Simulation summary

Task: estimate the rev-vdW-DF2 result for Al on B's site beside a vacancy of N in free-standing monolayer h-BN.
Answer: lowest-energy charge state for a mid-gap Fermi level 0.00 e

Task: estimate the PBE0-D3(BJ)//ωB97X-D3(BJ) result for WCl4(NCO)⁺ formation from gas-phase WCl5(NCO) (e⁻ + WCl5(NCO) → WCl4(NCO)⁺ + Cl + 2e⁻) (remark: not checked against measurements).
Answer: E_th (thermochemical, 0 K) 10.57 eV